{"formula": "a-HfO2 with a surface OH coverage of 6.7 per nm²", "case": "reaction Ge2H6 → Ge2H5* + H* (with the H going to the surface's O), 1.19 nm² supercell, gas pressure 10 Pa", "xc": "transition-state theory on optB88-vdW//r2SCAN+rVV10", "remark": "r2SCAN+rVV10 missed its lab check on sticking probabilities; one patch of a glass that a learned potential made; other bonds change too; with estimated vibrations", "log10(k/s⁻¹) from the adsorbed state at 250 °C": 4.6}
{"formula": "clean Cu(111)", "case": "reaction [C2H3O2]* + HfI4 → I* + [C2H3O2]HfI3* at a full inhibitor layer of acetic acid (bound by AcOH → C2H3O2* + ½ H2; 6.7 per nm²), less one molecule per cell,, 1.48 nm² supercell, gas pressure 10 Pa", "xc": "transition-state theory on rev-vdW-DF2//r2SCAN+rVV10", "remark": "not checked against measurements; from a constrained structure, not a true saddle; the top may be a constrained point on the way into the layer; with estimated vibrations", "log10(k/s⁻¹) from the adsorbed state at 250 °C": 5.2}